Within r²SCAN+rVV10, a substrate-free ZrO2 film with a thickness of 8 cation layers, cut parallel to the (101) plane of the polar Pca21 crystal (polar axis c, 1×2 cell, with 3 × (OH⁻ added on the positive face and H⁺ added on the negative face) per 74 Å² cell) (remark: not checked against measurements; the bare film is only metastable; sensitive to the arrangement of H) is found to have a change in ionization potential relative to the bare film (from the bulk VBM, averaged over both surfaces) of -0.78 eV. a substrate-free HfO2 film with a thickness of 8 cation layers, cut parallel to the (101) plane of the polar Pca21 crystal (polar axis c, with 3 H2O taken up on each face and 1 × (H⁺ taken off on the positive face and H⁺ added on the negative face) per 36 Å² cell) was studied in r²SCAN+rVV10 (remark: not checked against measurements; the bare film is only metastable; some molecules are loosely bound and turn easily; sensitive to the arrangement of H), where its change in ionization potential relative to the bare film (from the bulk VBM, averaged over both surfaces) equals -0.41 eV. Within r²SCAN+rVV10, a substrate-free Hf0.5Zr0.5O2 film with a thickness of 8 cation layers, cut parallel to the (011) plane of the polar Pca21 crystal (polar axis c, Hf and Zr in alternate planes, with 1 H2O taken up on each face and 1 × (H⁺ taken off on the positive face and H⁺ added on the negative face) per 37 Å² cell) (remark: not checked against measurements; the bare film is only metastable; sensitive to the arrangement of H) is found to have a change in ionization potential relative to the bare film (from the bulk VBM, averaged over both surfaces) of 1.01 eV.